Formula; Space group; Case; experimental value; Functional; Remark; Result
MnPt5Fe2; I4/mmm, #139; -; -; r2SCAN meta-GGA; not the ground state; softest optical mode frequency at q = 0 (negative if unstable) 64.75 cm⁻¹
TiAuIn2; P4/mmm; -; -; DFT-LDA; -; "density of electronic states g(E) within roughly 0.2 eV on either side of the Fermi level 0.549 states/eV per atom; mean carrier speed at the Fermi energy 4.265 10⁵ m/s"
Ti6AlGaC2; Fm-3m, #225; -; -; r2SCAN meta-GGA; -; "density of electronic states g(E) within roughly 0.4 eV on either side of the Fermi level 0.636 states/eV per atom; VRH shear modulus G 106.1 GPa; modulus of elasticity (Hill average) 261.5 GPa; Γ-point frequency of the computational cell's topmost phonon branch 699.5 cm⁻¹; energy relative to the composition-weighted average of Ti3AlC and Ti3GaC in their Pm-3m forms 0.499 meV/atom; ν_VRH 0.232"
WV3S8; P-6m2, #187; -; -; r²SCAN+D3(BJ); -; cell volume per atom 17.6 Å³/atom
W2SeSTe2; P1, #1; -; -; HSE06+D3(BJ); -; average electron effective mass 0.49 m0
CdMgZnSSe2; Cc, #9; +0.75% uniaxial strain along [010]; -; r²SCAN+SOC; -; theoretical VBM–CBM gap 2.07 eV
In5Al2As5P2; R3m, #160; -; -; GGA-PBEsol; -; cell volume per atom 25.8 Å³/atom
BiAsSe; C2/m, #12; at 1.5 GPa; -; BEEF-vdW; without LO-TO splitting; highest Γ-point phonon frequency 213 cm⁻¹
Ru4NiPdAl4; Amm2, #38; -; -; PET-OMat-S (machine-learned potential); -; cell volume per atom 13.6 Å³/atom
MgSc2Ni; P4/mmm, #123; -; -; MACE-MPA-0 (machine-learned potential); -; compression modulus 60 GPa
Na3UO4; I4/mmm, #139; -; Na3UO4 (phase not stated): formation enthalpy -2025.1 kJ/mol, or -2.6236 eV/atom (298 K); GGA-PBEsol; -; ΔH_f -2.38 eV atom⁻¹
CaMgVI6; P312, #149; +2% biaxial strain in the (0001) plane, other dimensions held; -; HSE06+D3; -; softest optical mode frequency at q = 0 (negative if unstable) 45.05 cm⁻¹